DFT results

* rutile TiO2 with 1 Ge for Ti in 8 formula units, (101) film clamped to the lattice of SnO2, space group P1, the ideal rutile cell's axes, single domain at 0 K and fixed strain: DFT-LDA (remark: the same calculation in r2SCAN+rVV10 missed its lab check; the cell is polar, so this may be a frozen ferroelectric's response; undoped rutile TiO2 comes out much too soft) lowest principal static dielectric constant 52.6, intermediate principal static dielectric constant 62.0, largest principal static dielectric constant 89.8
* rutile (110) TiO2/SnO2 SL, 2 and 2 cation planes in turn, stress-free, space group P-1, the ideal rutile cell's axes a ≤ b, single domain at 0 K and fixed strain: DFT (PBEsol) (remark: the same calculation in r2SCAN+rVV10 missed its lab check; undoped rutile TiO2 comes out much too soft) lowest principal static dielectric constant 18.6, intermediate principal static dielectric constant 24.7, largest principal static dielectric constant 89.0
* rutile TiO2 with 4 interstitial H and 1 Ti vacancy in 8 formula units, lowest arrangement found, stress-free, space group P1, the ideal rutile cell's axes a ≤ b, single domain at 0 K and fixed strain: DFT (PBEsol) (remark: the same calculation in r2SCAN+rVV10 missed its lab check; the cell is polar, so this may be a frozen ferroelectric's response; undoped rutile TiO2 comes out much too soft) lowest principal static dielectric constant 60.6, intermediate principal static dielectric constant 62.0, largest principal static dielectric constant 102
* 8-formula-unit anatase TiO2 supercell with 1 Zr substituted for Ti, (101) film at -2% biaxial strain, space group Cm, the ideal anatase cell's axes, single domain at 0 K and fixed strain: DFT (PBEsol) (remark: the same calculation in r2SCAN+rVV10 missed its lab check; the cell is polar, so this may be a frozen ferroelectric's response) lowest principal static dielectric constant 23.4, intermediate principal static dielectric constant 46.2, largest principal static dielectric constant 73.5
* MgO in the rock-salt structure with Be occupying 1 of the 16 Mg sites in the cell, stress-free, space group R3m, pseudocubic axes a ≤ b ≤ c, single domain at 0 K and fixed strain: DFT (PBEsol) (remark: the same calculation in r2SCAN+rVV10 missed its lab check; r2SCAN+rVV10 misses the rise in permittivity seen in real (Be,Mg)O films) lowest principal static dielectric constant 10.2, intermediate principal static dielectric constant 10.2, largest principal static dielectric constant 11.0
* RP-structured Sr3Ti2O7, (001) film at +2% biaxial strain, space group Cmc21, the ideal Ruddlesden-Popper cell's axes a ≤ b, single domain at 0 K and fixed strain: DFT (PBEsol) (remark: the same calculation in r2SCAN+rVV10 missed its lab check; functionals give different space groups; the cell is polar, so this may be a frozen ferroelectric's response) lowest principal static dielectric constant 24.3, intermediate principal static dielectric constant 73.3, largest principal static dielectric constant 117
* a (110) superlattice of rock-salt SrO and BaO, 2 and 1 cation planes in turn, stress-free, space group Immm, pseudocubic axes a ≤ b, single domain at 0 K and fixed strain: r2SCAN+rVV10 with PBEsol's Born charges and ε∞ (remark: not checked against measurements) lowest principal static dielectric constant 23.8, intermediate principal static dielectric constant 27.7, largest principal static dielectric constant 32.2
* perovskite (SrTiO3)_4 containing 1 substitutional Ba at Sr positions, (111) film at 0% biaxial strain, space group Pm, pseudocubic axes a ≤ b ≤ c, single domain at 0 K and fixed strain: r2SCAN+rVV10 with PBEsol's Born charges and ε∞ (remark: this method missed its lab check; for one orientation of the dopants; the cell is polar, so this may be a frozen ferroelectric's response; omits the quantum motion that keeps real SrTiO3 non-polar) lowest principal static dielectric constant 102, intermediate principal static dielectric constant 205, largest principal static dielectric constant 292
* rutile TiO2 supercell (12 formula units) containing 1 oxygen vacancy and 2 La substituting for Ti, lowest arrangement found, stress-free, space group P1, the ideal rutile cell's axes a ≤ b, single domain at 0 K and fixed strain: DFT-LDA (remark: the same calculation in r2SCAN+rVV10 missed its lab check; the rutile cell is probably only metastable; the rutile cell is partly reconstructed; the rutile cell can't hold a distortion that may lower it; the cell is polar, so this may be a frozen ferroelectric's response; undoped rutile TiO2 comes out much too soft) lowest principal static dielectric constant 35.3, intermediate principal static dielectric constant 38.7, largest principal static dielectric constant 65.3
* anatase TiO2 with 2 Ge for Ti in 8 formula units, one quasi-random cell, stress-free, space group C2/m, the ideal anatase cell's axes a ≤ b, single domain at 0 K and fixed strain: r2SCAN+rVV10 with PBEsol's Born charges and ε∞ (remark: this method missed its lab check) lowest principal static dielectric constant 21.4, intermediate principal static dielectric constant 33.2, largest principal static dielectric constant 35.9
* rutile TiO2 with 1 Ti replaced by Al and 1 interstitial hydrogen in a supercell of 8 formula units, lowest arrangement found, (101) film clamped to the lattice of IrO2, space group P1, the ideal rutile cell's axes, single domain at 0 K and fixed strain: DFT (PBEsol) (remark: the same calculation in r2SCAN+rVV10 missed its lab check; for one orientation of the dopants; the cell is polar, so this may be a frozen ferroelectric's response; undoped rutile TiO2 comes out much too soft) lowest principal static dielectric constant 80.4, intermediate principal static dielectric constant 168, largest principal static dielectric constant 216
* 8-formula-unit anatase TiO2 cell containing 2 Ta_Ti and 2 N_O, lowest arrangement found, stress-free, space group P2221, the ideal anatase cell's axes a ≤ b, single domain at 0 K and fixed strain: r2SCAN+rVV10 with PBEsol's Born charges and ε∞ (remark: this method missed its lab check) lowest principal static dielectric constant 26.8, intermediate principal static dielectric constant 57.1, largest principal static dielectric constant 61.7